Simulation summary

Mg5 Ni4 Sc9 (space group P4/mmm) was studied in r²SCAN, where its n(Sc 3d) per atom summed over filled states equals 2.0, its occupied Sc 3d band center relative to the Fermi level equals -1.49 eV, its n(Ni 3d) per atom summed over filled states equals 8.9 and its occupied Ni 3d band center relative to the Fermi level equals -2.17 eV.

Within r²SCAN, Y3Pt2Ge4 (space group C2/m) is found to have an unscreened Drude ħω_p of 3.13 eV, a lowest bare plasma energy over all polarisations of 2.65 eV, an energy of the lowest-lying plasmon of 15.21 eV, an absorptance averaged over the solar spectrum in the opaque limit of 49 %, a fraction of daylight transmitted by a 10-nm-thick film of 33 % and a width of the hyperbolic frequency range of 0.00 eV.